## LaGa3 (space group P6_3/mmc), neutral lanthanum vacancy, 24-atom supercell
r²SCAN results
DOS within ~0.4 eV of EF: 0.395 states/eV per atom